RPBE//rev-vdW-DF2 run on conversion of gas-phase W(C6H6)2 to solid elemental tungsten and 2 equiv of C6H6 gas (remark: this method missed its lab check, putting depositions too far uphill) finished: ΔE_elec of reaction = -2.88 eV, free energy of reaction, ΔGr, at 200 °C and a partial pressure of 1 bar for each gas = -3.61 eV, free energy of reaction, ΔGr, at 300 °C and a partial pressure of 1 bar for each gas = -3.77 eV, free energy of reaction, ΔGr, at 400 °C and a partial pressure of 1 bar for each gas = -3.92 eV